With DFT-r2SCAN, we obtain for trigonal HfNb₂CN₂ (P3m1, trigonal) an a of 3.167 Å, a c lattice constant of 7.745 Å, a D_calc of 9.980 g cm⁻³, an average nearest-neighbour interatomic distance of 2.224 Å, a shortest N–neighbor distance in the first coordination shell of 2.193 Å and a longest N–neighbour distance in the first coordination sphere of 2.258 Å.
Calculations on monoclinic LaScTa₂O₈ (Cm, monoclinic) with DFT-PBEsol yield an a of 14.95 Å, a lattice constant b of 3.889 Å, a c lattice constant of 5.494 Å, a D_calc of 7.022 g cm⁻³, an average nearest-neighbour interatomic distance of 1.976 Å and a β angle of the conventional unit cell of 94.10 deg.
With DFT-r2SCAN, we obtain for hexagonal Ti₃Co₃Ge₂Si (P6̄, hexagonal) (+1.2% uniaxial strain along [1-100]) an a of 6.108 Å, a c lattice constant of 3.732 Å, a D_calc of 6.850 g cm⁻³, an average nearest-neighbour interatomic distance of 2.408 Å, a shortest Si–neighbor distance in the first coordination shell of 2.297 Å and a longest Si–neighbour distance in the first coordination sphere of 2.573 Å.
With DFT-PBEsol, we obtain for monoclinic ordered RuGe₀.₅Si₀.₅ (P2₁, monoclinic) (+0.8% uniaxial strain along [001]) an a of 4.741 Å, a lattice constant b of 4.750 Å, a c lattice constant of 4.808 Å, a D_calc of 9.291 g cm⁻³, an average nearest-neighbour interatomic distance of 2.412 Å and a shortest Ru–neighbor distance in the first coordination shell of 2.396 Å.
Calculations on MgSnO3 (R3c) with DFT-PBEsol yield an a of 5.255 Å, a c lattice constant of 14.04 Å, a D_calc of 5.666 g cm⁻³, an average nearest-neighbour interatomic distance of 2.040 Å, a shortest O–neighbor distance in the first coordination shell of 2.039 Å and a longest O–neighbour distance in the first coordination sphere of 2.175 Å.
Calculations on tetragonal ordered Al₀.₅Ga₀.₅P (P4̄m2, tetragonal) (P-4m2 order with 22% unlike pairs) with DFT-PBEsol yield an a of 3.863 Å, a c lattice constant of 16.36 Å, a D_calc of 3.237 g cm⁻³ and an average nearest-neighbour interatomic distance of 2.363 Å.
With DFT-PBEsol, we obtain for monoclinic HgMnSSe (Cm, monoclinic) (+3% biaxial strain in the (001) plane) an a of 7.200 Å, a lattice constant b of 4.254 Å, a c lattice constant of 6.560 Å, a D_calc of 6.059 g cm⁻³, an average nearest-neighbour interatomic distance of 2.442 Å and a shortest Mn–neighbor distance in the first coordination shell of 2.348 Å.
Calculations on rutile-type RuO₂ with DFT-PBEsol yield an a of 4.466 Å, a c lattice constant of 3.092 Å, a D_calc of 7.167 g cm⁻³ and an average nearest-neighbour interatomic distance of 1.933 Å. In experiments on RuO2 (P42/mnm), a = 4.51, c = 3.11 Å (tetragonal) and the density is 6970 kg/m³ (tetragonal, 298 K).
Calculations on orthorhombic NaRhVO₄ (Pnma, orthorhombic) with PBE+U yield an a of 9.302 Å, a lattice constant b of 2.999 Å and a c lattice constant of 10.73 Å.
With DFT-r2SCAN, we obtain for orthorhombic Ta₃As₅ (Pmmm, orthorhombic) (at 12 GPa) an a of 3.194 Å, a lattice constant b of 4.380 Å, a c lattice constant of 9.099 Å, a D_calc of 11.97 g cm⁻³, an average nearest-neighbour interatomic distance of 2.672 Å and a shortest Ta–neighbor distance in the first coordination shell of 2.603 Å.
Calculations on monoclinic GaAl₅Sb₆ (Cm, monoclinic) with DFT-r2SCAN yield an a of 19.01 Å, a lattice constant b of 4.371 Å, a c lattice constant of 8.742 Å, a D_calc of 4.394 g cm⁻³, an average nearest-neighbour interatomic distance of 2.671 Å and a β angle of the conventional unit cell of 103.3 deg.
Calculations on CuRh2O4 (Fd-3m) with DFT-PBEsol yield an a of 8.479 Å, a D_calc of 7.265 g cm⁻³ and an average nearest-neighbour interatomic distance of 2.006 Å.
Calculations on orthorhombic WRu₂IrO₈ (Imm2, orthorhombic) (at 10 GPa) with DFT-r2SCAN yield an a of 6.362 Å, a lattice constant b of 6.499 Å, a c lattice constant of 6.045 Å, a D_calc of 9.384 g cm⁻³, an average nearest-neighbour interatomic distance of 1.921 Å and an average W-site bond length (6 nearest neighbors) of 1.924 Å.
With DFT-PBEsol, we obtain for InGaPAs (Cm) an a of 21.23 Å, a lattice constant b of 4.076 Å, a c lattice constant of 7.065 Å, a D_calc of 5.019 g cm⁻³, an average nearest-neighbour interatomic distance of 2.435 Å and a β angle of the conventional unit cell of 109.4 deg.
With DFT-PBEsol, we obtain for rhombohedral AgCuCl₂ (R3̄m, rhombohedral) an a of 3.581 Å, a c lattice constant of 19.17 Å, a D_calc of 5.670 g cm⁻³ and an average nearest-neighbour interatomic distance of 2.555 Å.
Calculations on InGaAsSb (R3m) (-1% biaxial strain in the (0001) plane) with DFT (LDA) yield an a of 4.226 Å, a c lattice constant of 21.30 Å, a D_calc of 5.767 g cm⁻³, an average nearest-neighbour interatomic distance of 2.574 Å, a shortest In–neighbor distance in the first coordination shell of 2.603 Å and a longest In–neighbour distance in the first coordination sphere of 2.709 Å.